## low-density non-crystalline InGaZnO$_4$ (mass density 4.75 g/cm³), Zn atom (bonded to 4 O at 1.92 to 2.01 Å), defect-free, melt-quenched sample 1
LAK on r2SCAN geometries results
remark: such values missed their lab check; a learned potential made the glass
electric quadrupole interaction constant C_Q(⁶⁷Zn): 18.8 MHz

## the aqueous cleavage of the Ge-S bond of Ge(OH)3-SGeH3 (a cluster model of sulfur-passivated germanium) by acid hydrolysis with H3O⁺, 3 further explicit waters, etchant at 1 mol/L, associative path
LC-ωPBE-D3(BJ)/SMD//B3LYP-D4 results
remark: this method missed its lab check; probably too high, as the hydronium must stay beside the bond
free energy of the pre-reaction complex with respect to the isolated reactants at 25 °C: 27.4 kJ/mol
G(TS1) − ΣG(isolated reactants) at 25 °C (Ge–O bond formation and 2 H transfers): 105.4 kJ/mol
Gibbs free energy of the intermediate (adduct) relative to the separated reactants at 25 °C: 90.1 kJ/mol
ΔG‡ of the second TS (Ge–S scission with H transfer, 25 °C) measured from the separated reactants: 91.0 kJ/mol
G$_{rel}$ of the product complex (25 °C, reference: infinitely separated reactants): 56.3 kJ/mol

## conversion of adsorbed MoO(CH$_3$)Cl$_2$ and adsorbed hydrogen into adsorbed MoOCl$_2$ and adsorbed CH$_4$ on Mo(110)
rev-vdW-DF2 results
remark: a lower path, on which other bonds change too, may exist; the barrier may be far too high, as the path may not begin at the reactant's lowest pose; further bonds break past the saddle
breaking Mo-C bond distance at the TS: 2.43 Å
C-H bond length in the transition state (forming bond): 1.34 Å
absolute value of the transition-state imaginary frequency, frozen slab: 730 cm^-1
net Bader charge on the adsorbate in the activated complex: -1.62 e
zero-point energy correction to the forward activation energy: -0.02 eV

## gas-phase reaction InMe(OH)2 → InMe(OH) + OH
ωB97M(2)//PBE0-D3(BJ) results
remark: not checked against measurements
reaction enthalpy for bond cleavage at 298 K: 372.0 kJ/mol

## monoclinic hafnium zirconate (HfZrO$_4$) [Pc], H interstitial defect complexed with a Si dopant on a Hf site, polar orthorhombic phase, Hf and Zr in alternate (001) planes, charge -1, atom: O with 1 Si at 1.66 Å and 2 Zr at 2.10 to 2.28 Å, 1.7 Å from the defect
r2SCAN ΔSCF results
remark: such values missed their lab check
O 1s core-level shift relative to the same site in the perfect crystal: 0.99 eV
ΔE$_B$(O 1s) relative to the perfect-crystal O site average: 0.77 eV
initial-state contribution to the O 1s core-level shift relative to the same site in the perfect crystal: 0.51 eV
core-hole screening component of the oxygen 1s XPS chemical shift vs. the same crystallographic site in the defect-free crystal: 0.48 eV

## gaseous C3F6, name: hexafluoropropene
ωB97M-V without VV10//ωB97X-D3(BJ) results
dipole moment μ: 1.06 D
static isotropic electronic polarizability α$_{iso}$: 6.49 Å^3

## a-Si$_3$N$_4$ with 4.3 NH$_2$/nm² and 4.3 NH/nm², tricarbonyl(trimethylenemethane)ruthenium adsorbed on a full inhibitor layer of pivalic acid (bound by tBuCOOH + NH2* → C5H9O2* + NH3; 3.4 per nm²), less one molecule per cell,, lateral cell area: 1.16 nm²
transition-state theory on HSE06-D3(BJ)//r2SCAN+rVV10 results
remark: not checked against measurements; one patch of a glass that a learned potential made; the slab has a lower form; with estimated vibrations
Arrhenius desorption activation energy of the intact molecule at 250 °C: 0.61 eV
log10 k$_{des}$ (k$_{des}$ in s⁻¹) for desorption of the intact molecule at 150 °C: 10.3
log10 k$_{des}$ (k$_{des}$ in s⁻¹) for desorption of the intact molecule at 250 °C: 11.7
log10 k$_{des}$ (k$_{des}$ in s⁻¹) for desorption of the intact molecule at 350 °C: 12.6

## Ti(C$_2$H$_5$)F$_3$ adsorbate on Al$_3$Ti(110), Al-terminated
r2SCAN+rVV10//rev-vdW-DF2 results
remark: the same calculation in rev-vdW-DF2 missed its lab check
ΔE$_{form}$ (ref. Ti(s), CH$_4$(g), HF(g), H$_2$(g)): -5.49 eV

## O + La system (two neutral atoms in free space), spin-polarized (unrestricted), lowest state found
scalar-relativistic r2SCAN results
N$_α$ − N$_β$ at R = 1.2 Å: 1
N$_α$ − N$_β$ at R = 1.3 Å: 1
N$_α$ − N$_β$ at R = 1.4 Å: 1
N$_α$ − N$_β$ at R = 1.5 Å: 1

## RhSi [P213], Rh on Si's site
PBEsol + dilute-defect thermodynamics results
remark: not checked against measurements
effective defect formation energy in the stoichiometric compound at low temperature: 2.06 eV

## oxygen vacancy near the a-HfO$_2$/a-InGaZnO$_4$ interface, 5.7 Å into the amorphous HfO2 from interface 1, total charge +2, reaction: H in the O vacancy + H on a nearby anion → the vacancy + H2
r2SCAN + harmonic transition-state theory results
remark: one path at one site in one model; the products have a lower arrangement; only H's modes are counted; no tunnelling; not checked against measurements
reverse-rate isotope ratio, H over D, at T = 125 °C: 2.6
reverse-rate isotope ratio, H over D, at T = 400 °C: 2.2

## amorphous In-Ga-Zn-O (In:Ga:Zn = 3:1:2), O atom (bonded to 2 In and 1 Zn at 1.91 to 2.12 Å), defect-free, melt-quenched sample 3
HSE06 on r2SCAN geometries results
remark: such values missed their lab check; a learned potential made the glass; the sign means little, as η is near 1
C_Q(¹⁷O): 3.26 MHz